Simulation summary

formula & system & functional & remark & ¹⁷O C_Q [MHz] & electric field gradient asymmetry parameter \\
\hline
amorphous In-Ga oxide (In:Ga = 1:1) & O atom (bonded to 1 In and 2 Ga; 2.72 Å from the defect) at an O vacancy holding two H (charge 0; as two H on metals; the missing O was bonded to 2 In and 1 Ga; nearest metals Ga at 1.7 Å, In at 2.2 Å, In at 2.2 Å, In at 3.6 Å and Ga at 3.7 Å) & r2SCAN meta-GGA & such values missed their lab check; a learned potential made the glass & 4.76 & 0.60 \\
amorphous oxide with a metal composition of In:Ga:Zn = 4:1:1 & O atom (bonded to 2 In and 1 Ga; to 3 In and 1 Ga without the defect; 2.90 Å from the defect) at an O vacancy holding one H (charge +1; as H on metal; the missing O was bonded to 3 In; nearest metals In at 2.1 Å, In at 2.2 Å, In at 2.2 Å, In at 3.0 Å and In at 3.5 Å) & r2SCAN meta-GGA & such values missed their lab check; a learned potential made the glass; the sign means little, as η is near 1 & 3.26 & 0.98 \\